Computed values

Sc3GaS6 (#146)
functional: HSE06
calculated electronic band gap: 2.12 eV

ScNbP (#62)
functional: r2SCAN
calculated electronic band gap: 0.00 eV

Ba4CuGa3 (Pmm2)
functional: r²SCAN+rVV10
calculated electronic band gap: 0.00 eV

Na3HgF7 (#1)
functional: HSE06
calculated electronic band gap: 1.36 eV

Sc2Ni2Sn (#127)
functional: PBEsol
calculated electronic band gap: 0.00 eV

Ba2TeF2 (#139)
functional: HSE06
calculated electronic band gap: 3.20 eV

Bi3SbSe6 (P21/m)
functional: r²SCAN+rVV10
calculated electronic band gap: 0.90 eV

Ba2SrSn2O7 (#139)
functional: HSE06
calculated electronic band gap: 3.81 eV

AlAsO3 (aluminium arsenite) (#148)
functional: HSE06
calculated electronic band gap: 5.54 eV

Sn2Sb2Te5 (#164)
functional: HSE06
calculated electronic band gap: 0.44 eV

BaMo4(PO4)6 (P1)
functional: r²SCAN+U
calculated electronic band gap: 1.40 eV

InO (indium(II) oxide) (#139)
functional: HSEsol
calculated electronic band gap: 1.74 eV

Zr3Al (#139)
functional: r2SCAN
calculated electronic band gap: 0.00 eV
experiment: Zr3Al (Pm-3m): band gap = 0 eV (a metal, no gap)

La5Sb4S (#87)
functional: r²SCAN+rVV10
calculated electronic band gap: 0.00 eV

GaO (gallium(II) oxide) (#44)
functional: HSE06
calculated electronic band gap: 2.82 eV

LiZnInF6 (P321)
functional: HSE06
calculated electronic band gap: 6.59 eV